Task: estimate the ωB97X-D3(BJ) result for the homogeneous gas-phase protolytic reaction between HfCl4 and CH3SH producing Hf(CH3S)Cl3 and HCl.
Answer: S(products) − S(reactants) at 298 K and 1 bar -5.5 J/(mol K) and ΣZPE(products) − ΣZPE(reactants) -4.0 kJ mol⁻¹